Computed values

| Compound | System | Theory | Remark | (+2/+1) charge transition level above the a-InGa3Zn2O8 VBM [eV] |
|---|---|---|---|---|
| Ge on Ga's site with added H near the interface of amorphous Al2O3 on amorphous InGa3Zn2O8 | 2.1 Å into the amorphous InGa3Zn2O8 from interface 1 | TASK | one site in one model; one charge is only metastable; the glass itself may hold the carrier; includes a wider rearrangement of the stack; the same calculation in HSE06 missed its lab check | 2.86 |
| O vacancy with 2 of its neighboring O swapped for 2 N, near the a-HfO2/a-InGa3Zn2O8 interface | distance from interface 1 into the amorphous InGa3Zn2O8: 0.7 Å | HISS | one site in one model; a metastable level in HSE06; the glass itself may hold the carrier; the defect moves or rebonds away from this site; includes a wider rearrangement of the stack; the same calculation in HSE06 missed its lab check | 3.07 |